Calculated properties

Sn-doped m-Hf0.5Zr0.5O2 (P21/c), 6.25 cat% Sn, clamped to the polar phase's (111) plane at -2% biaxial strain, in its own lowest orientation, one quasi-random Hf15Zr15Sn2O64 cell by r²SCAN+rVV10 (remark: the monoclinic phase is strongly distorted) -> mean Bader charge of Sn 2.61 e, mean Bader charge of Hf 2.73 e, mean Bader charge of Zr 2.69 e, mean Bader charge of O -1.35 e